The (010) surface of intermetallic Ta3Al [Cmcm, no. 63] (slab thickness = 14.2 Å) was studied in HISS+SOC, where its N(E) within ~0.2 eV of EF equals 0.503 states/eV per atom.
The (010) surface of intermetallic Cu4ZnAl [C2/m, no. 12] (slab thickness = 3.5 Å) was studied in HSE06, where its computed electronic band gap equals 0.00 eV.
The (0001) surface of intermetallic RhZn2Ga [P6_3/mmc, no. 194] (slab thickness = 15.8 Å) was studied in HSE12s, where its workfunction equals 4.08 eV.
A Ti-on-Bi substitution in lithium silver bismuth chloride Li2AgBiCl6 [R3, no. 146] (1-in-4 replacement) was studied in r2SCAN, where its lattice parameter a equals 6.608 Å, its c lattice constant equals 18.00 Å, its average of the 6 shortest interatomic distances from the doping site equals 2.446 Å and its relative change in volume per atom equals -2.239 %.
HfPtPd2 [Cmcm] was studied in PBEsol, where its bulk modulus K equals 220 GPa.
Ce3SnS8 [Pm-3m] was studied in SevenNet-0 (machine-learned potential), where its Voigt–Reuss–Hill shear modulus equals 7.53 GPa, its Hill-averaged Young's modulus equals 21.80 GPa, its ω_max(Γ) of the simulation cell equals 263.1 cm⁻¹ and its Poisson's ratio (Voigt–Reuss–Hill average) equals 0.448.
The (110) surface of MnGa2O4 [C2/m] (5.7 Å film) was studied in PBEsol+DMFT (remark: not the ground state), where its largest paramagnetic-state d-shell local moment at long times equals 4.832 μB and its largest instantaneous d-shell moment m_inst equals 4.849 μB.
The (110) surface of rubidium sodium rhodium fluoride Rb2NaRhF6 [Fm-3m, no. 225] (slab thickness = 6.0 Å) was studied in HISS, where its ionisation energy equals 7.44 eV.
Within r2SCAN, the (100) surface of HfCoSi [I4/mmm] (3.7 Å film) is found to have a ⟨dNN⟩ of 2.403 Å, a film thickness t from the outermost nuclear positions of 2.203 Å and a shortest nearest-neighbor distance of 2.336 Å.
Within HSE06, a Ti-on-Ga substitution in gallium telluride Ga2Te3 [I4_1md, no. 109] (1-in-12 replacement) is found to have a total spin magnetic moment of the cell of 1 μB and a highest spin moment of any atom of 0.971 μB.
the tantalum niobium phosphide Ta3NbP4 [Imm2, no. 44] was studied in PBEsol, where its volume per atom equals 15.5 Å³/atom.
Within LDA, a film, in (010) orientation, of silver oxide Ag3O4 (~9 Å thick, outermost O replaced by N) is found to have a N(E) within ~0.2 eV of EF of 0.412 states/eV per atom.
Within r2SCAN+D3(BJ), a neutral Au vacancy in intermetallic Mg4Au2Zn [R-3m, no. 166] (28-atom supercell, elemental reference states) is found to have a formation energy of 2.25 eV.
W2Te5Se [P1, no. 1] was studied in r2SCAN+rVV10, where its formation energy per atom equals 0.01 eV atom⁻¹.
Within LDA, a neutral Sc vacancy (4-fold site) in magnesium yttrium scandium selenide MgYSc4Se8 [R3m, no. 160] (28-atom supercell, elemental reference states) (remark: doubtful: it includes the strain energy of another functional's geometry) is found to have a formation energy of 3.03 eV.
Within r2SCAN, the (11-20) surface of HgGeSe [P3m1, no. 156] (slab thickness = 3.9 Å) is found to have an electron affinity (EA) of 3.78 eV.